Simulation summary

We ran HSE06 on Ba8AuIn2(110) surface (space group C2/m) (film thickness 11.2 Å) and found that its calculated band gap is 0.00 eV.
We ran r²SCAN on tin replacing aluminum (Sn_Al) (3-fold site) in Ba2Al (space group P-62m) (11.1% Sn doping) and found that its density of states within about 0.4 eV of the Fermi level is 1.100 states/eV per atom.
When a neutral native zinc interstitial (Zn_i) in Zr4ZnGa (space group I422) (24-atom supercell, elemental reference states) is calculated with r²SCAN+rVV10+SOC (remark: doubtful: it includes the strain energy of another functional's geometry), the defect formation energy is 1.86 eV.
We ran HSE06 on Cd3SeTe2 (space group Cm) and found that its calculated widest gap near the Fermi level is 1.359 eV and its calculated gap between filled and empty levels is 1.359 eV.
We ran PBEsol on a neutral native nitrogen interstitial (N_i) in Hf4ZrC4N (space group R3m) (cell size N_atoms = 40) and found that its density of states within about 0.4 eV of the Fermi level is 0.158 states/eV per atom.
We ran v2-sregTM on Nb6MoSn (space group Pm-3) and found that its density of states within about 0.4 eV of the Fermi level is 0.748 states/eV per atom.
We ran r²SCAN+SOC on the (010) surface of TaNb2W2Mo (space group Cmmm) (11.4 Å film) and found that its density of states within about 0.2 eV of the Fermi level is 0.778 states/eV per atom.
When HfSc2Ru2Ga (space group I4/mmm) is calculated with PET-OMAD-S (machine-learned potential), the bulk modulus is 131 GPa.
We ran r²SCAN on SrZnGa3 (space group Fmm2) and found that its density of states within about 0.4 eV of the Fermi level is 0.304 states/eV per atom.
We ran PBEsol on ZrTa2NbN4 (space group P4mm) and found that its energy of formation is -1.30 eV/atom.
We ran r²SCAN on In substituting for Sn in Pd9Ag2Sn (space group P4/mmm) (1 in 4) and found that its lattice constant a is 4.012 Å, its lattice constant c is 11.64 Å, its mean distance from the doped site to its 12 nearest neighbours is 2.810 Å and its change in volume per atom is -0.045 %.
When arsenic replacing tellurium (As_Te) (site 3 of 7) in W3MoSeTe7 (space group P3m1) (1/21 substitution) is calculated with HSE06, the calculated widest gap near the Fermi level is 0.218 eV and the calculated gap between filled and empty levels is 0.000 eV.
When a neutral missing selenium atom (v_Se) in a sheet of Ge2SSe (cell size N_atoms = 32) is calculated with HSE12s, the electron affinity is 3.62 eV.
We ran PBEsol on pyrite-type RhO2(111) surface (film thickness 8.3 Å) and found that its surface energy is 1.51 J/m2.
When Ir2SnPb7 (space group Cm) is calculated with LDA (remark: doubtful: it includes the strain energy of another functional's geometry), the energy of mixing from IrSn4 and IrPb4 in the P4/nbm structure is 3.147 meV/atom.
We ran r²SCAN on a neutral native oxygen interstitial (O_i) in PbZrO3 (space group Imma) (30-atom supercell, elemental reference states) and found that its defect formation energy is 2.85 eV.
We ran PBEsol on MnFe3Co3 (space group R3m) and found that its lattice constant a is 2.442 Å, its lattice constant c is 42.08 Å, its density is 9.149 g/cm³, its mean distance to the nearest neighbour is 2.430 Å and its shortest distance between two atoms is 2.400 Å.
When WSeS (space group Cm) is calculated with MACE-MPA-0+D3(BJ) (machine-learned potential), the energy of formation is -0.76 eV/atom.
We ran HSE06 on neutral tellurium on the silver site (Te_Ag) (site 2 of 2) in Rb2Ag2ZrSe2Te2 (space group C2) (cell size N_atoms = 36) and found that its calculated widest gap near the Fermi level is 1.274 eV, its calculated gap between filled and empty levels is 0.428 eV, its net spin moment of the cell is 1 μB and its largest spin moment on one atom is 0.173 μB.
We ran rev-vdW-DF2 on a freestanding sheet of CdI2-type HfS2 (1-layer) and found that its ionization energy is 6.51 eV.
When arsenic replacing ruthenium (As_Ru) in B2 RuAl (space group Pm-3m) (12.5% As doping) is calculated with BEEF-vdW (remark: doubtful), the density of states within about 0.4 eV of the Fermi level is 0.575 states/eV per atom.
When a neutral Cu interstitial in MoSi2C3 (space group P63mc) (48-atom cell) is calculated with HSE06, the density of states within about 0.4 eV of the Fermi level is 0.239 states/eV per atom.
We ran r²SCAN on a neutral missing sulfur atom (v_S) in Ac2SH4 (space group R-3m) (49-atom supercell, elemental reference states) and found that its defect formation energy is 5.11 eV.
When TaCoNiSi3 (space group R3m) is calculated with r²SCAN, the volume is 13.9 Å³/atom.